Calculated properties

A (0001) slab of hexagonal LuAl₃ intermetallic in No. 194 (9.2 Å slab) was studied in DFT-LDA (remark: doubtful: it includes the strain energy of another functional's geometry), where its surface energy equals 1.45 J m⁻².

Within PET-OMat-S (machine-learned potential), a (101̄0) slab of trigonal Pb₃SeTe₂ in No. 164 (15.8 Å slab) is found to have a surface energy of 0.28 J m⁻².

A (112̄0) slab of trigonal dititanium carbide in No. 166 (7.7 Å slab) was studied in DFT (PBE), where its surface energy equals 2.89 J m⁻².

Within DFT (PBE), a (112̄0) slab of trigonal TaSiC₂ in No. 156 (4.8 Å slab) is found to have a surface energy of 1.88 J m⁻².